DFT results

formula & space group & system & method & remark & total magnetic moment per atom [Bohr magnetons per atom] \\
\hline
Zr3VTe8 & R-3m & sheet, 1 layer & r2SCAN meta-GGA & doubtful: the cells may be in different spin or electronic states, so their differences needn't come from the stated change & 0.1 \\